DFT results

formula & space group & system & functional & result & observed \\
\hline
monoclinic CuTa$_{23}$N$_{12}$ & Pm, no. 6 & nonmagnetic calculation & r2SCAN & crystal density 15.30 g/cm³; cohesive energy (E$_{coh}$) 7.75 eV/atom; electronic DOS g(E$_{F}$) 0.33 per eV per atom & - \\
Ca5Pd24Ag3 & Cmm2 & (110) surface & r2SCAN & surface energy σ 1.35 J m⁻² & - \\
In5As4P & R3m & - & r2SCAN & crystal density 5.38 g/cm³; energy relative to competing phases 4 meV atom⁻¹; cohesive energy (E$_{coh}$) 3.06 eV/atom & - \\
monoclinic Mg$_{5}$HfNb$_{5}$O$_{18}$(BO$_{3}$) & Cc, no. 9 & nonmagnetic calculation & r2SCANh & crystal density 4.26 g/cm³ & - \\
hexagonal ordered Hf$_{0.2}$Ti$_{0.8}$N & P6$_{3}$/mmc, no. 194 & - & r2SCAN & bulk modulus B 290 GPa & - \\
monoclinic NiV$_{2}$O$_{6}$ & C2/m, no. 12 & - & r2SCAN+U+rVV10 & crystal density 4.44 g/cm³; energy relative to competing phases 11 meV atom⁻¹ & - \\
rock-salt RbBr & - & - & HSE06 & calculated energy band gap 5.53 eV & band gap 7.2 eV (rock salt, mostly low-temperature values) \\
monoclinic Na$_{8}$As$_{2}$S & C2/m, no. 12 & - & r2SCAN+rVV10 & rigidity modulus 16 GPa; Young modulus 40 GPa & - \\
tetragonal NbNi$_{5}$Cu$_{2}$Te$_{2}$ & I4/mmm, no. 139 & - & r2SCAN & crystal density 8.84 g/cm³; energy relative to competing phases 117 meV atom⁻¹; cohesive energy (E$_{coh}$) 4.30 eV/atom; electronic DOS g(E$_{F}$) 0.44 per eV per atom & - \\
TiS & P4/nmm & (001) surface & r2SCAN+rVV10 & surface energy σ 0.36 J m⁻² & - \\
tetragonal Sr$_{4}$As$_{2}$O & I4/mmm, no. 139 & - & r2SCAN+rVV10 & formation enthalpy -1.88 eV/atom & - \\
tetragonal Sr$_{2}$ScO$_{3}$F & P4/nmm, no. 129 & - & r2SCAN & volume per atom 15.0 Å³ per atom & - \\